Calculated properties

| formula | symmetry | functional | result |
|---|---|---|---|
| orthorhombic NiSr4Zn3 | Pmm2, #25 | DFT (r2SCAN) | main component V_zz of the EFG tensor at Ni 1.71 ×10²¹ V/m²; electric field gradient asymmetry η at the nickel nucleus 0.06; absolute value of eQV_zz/h at the nickel nucleus 6.69 MHz; highest ν_NQR(Ni) 3.35 MHz |
| orthorhombic InS6Y3 | Pnnm, #58 | r²SCAN shifted to the HSE06 gap | refractive index n (λ → ∞) 2.65; ε_∞ 7.03; refractive index at a wavelength of 589 nm 2.87; optical birefringence (λ → ∞) 0.079; birefringence at 589 nm 0.129; direct absorption edge (α = 1 μm⁻¹) 2.46 eV |
| Ca3Pt7Si4 | C2/m | DFT (r2SCAN) | free-carrier plasma frequency 2.91 eV; rms electron group velocity at E_F 4.03 ×10⁵ m/s; figure of merit ρ_0λ 24.7 ×10⁻¹⁶ Ω m²; min. plasma freq. 2.57 eV; largest principal value of ω_p 3.08 eV; figure of merit ρλ along the optimal transport axis 22.0 ×10⁻¹⁶ Ω m² |
| tetragonal Co5GaMn4 | P4/mmm, #123 | DFT (r2SCAN) | n(Ga 4p) per atom summed over filled states 2.6; gallium 4p band centre (filled states only, Fermi level at zero) -4.12 eV |
| hexagonal GeRhTi | P-62m, #189 | DFT (r2SCAN) | real part of the dielectric constant at a wavelength of 633 nm 4.6; dielectric loss factor ε″ at 633 nm wavelength 23 |
| monoclinic NiO8P2Sr2 | P21/c, #14 | r²SCAN+U | dE_g/dP -1.7 meV/GPa; computed derivative of the band gap with respect to ln V 0.12 eV; volume dependence of the magnetic moment, ∂ln m/∂ln V -0.01; bulk modulus 74.6 GPa |
| orthorhombic F3Fe2O | Amm2, #38 | r²SCAN+U | volume 11.6 A^3/atom |
| scheelite-type GdO4V | - | DFT (r2SCAN) | n(Gd 5d) per atom summed over filled states 1.1; centroid of the occupied Gd 5d PDOS (E_VBM = 0) -2.97 eV; n(Gd 4f) per atom summed over filled states 7.1; centroid of the occupied Gd 4f PDOS (E_VBM = 0) -2.33 eV; n(V 3d) per atom summed over filled states 2.9; centroid of the occupied V 3d PDOS (E_VBM = 0) -3.27 eV |
| tetragonal Ag3HfSc4 | P4/mmm, #123 | DFT (r2SCAN) | interband contribution to ε_2 at 3 eV 9.0; interband contribution to ε_2 at 5 eV 5.9 |
| rhombohedral Ba2MgRh | R3m, #160 | r²SCAN+rVV10 | C11 31.7 GPa; C12 31.7 GPa; C13 5.4 GPa; C33 18.3 GPa; C44 2.8 GPa; C14 0.1 GPa |
| tetragonal CCuFeLa2 | P4/mmm, #123 | DFT (r2SCAN) | n(Cu 3d) per atom summed over filled states 9.7; copper 3d band centre (filled states only, Fermi level at zero) -2.85 eV; n(C 2p) per atom summed over filled states 3.4; carbon 2p band centre (filled states only, Fermi level at zero) -2.68 eV |
| monoclinic Cs2Li2Te4U | C2/m, #12 | r²SCAN+rVV10 | heat of formation -1.26 eV per atom |